compound	case	theory	remark	result
gaseous TeH(NEt2)	name: (diethylamido)hydridotellurium	B2GP-PLYP-D3(BJ)//ωB97X-D3(BJ)	not checked against measurements; the ion is at best metastable	ionization energy (adiabatic) 7.23 eV
gaseous Ti(CF3)4	name: tetrakis(trifluoromethyl)titanium	B2GP-PLYP-D3(BJ)//ωB97X-D3(BJ)	not checked against measurements; DFT may falsely share the charge between the ion's pieces	AIE (cation is a loosely bound fragment complex) 4.20 eV
gaseous Sb(OiPr)2	name: diisopropoxoantimony	ωB97M-V//ωB97X-D3(BJ)	not checked against measurements	ionization energy (adiabatic) 6.72 eV
gaseous Ti(C5Me5)H2	name: dihydrido(pentamethylcyclopentadienyl)titanium	ωB97M-V//ωB97X-D3(BJ)	not checked against measurements	ionization energy (adiabatic) 6.58 eV
gaseous NbF3(OtBu)	name: (tert-butoxo)trifluoroniobium	ωB97M-V//ωB97X-D3(BJ)	not checked against measurements	ionization energy (adiabatic) 6.79 eV
gaseous AsH2(NiPr2)	name: (diisopropylamino)arsine	r²SCAN-D4//ωB97X-D3(BJ)	not checked against measurements; the ion is at best metastable	ionization energy (adiabatic) 7.05 eV; adiabatic electron affinity -0.30 eV; VDE (anion) 1.07 eV